Calculated properties

DFT (r2SCAN) run on orthorhombic In2 Sn5 [Immm], (1 0 0) surface plane, film 5.0 angstroms in thickness finished: work function = 4.11 eV